A two-dimensional structure of monoclinic VZr₂Te₆ (C2/m, No. 12) (2-layer) was studied in r2SCAN+rVV10, where its work function Φ equals 5.36 eV.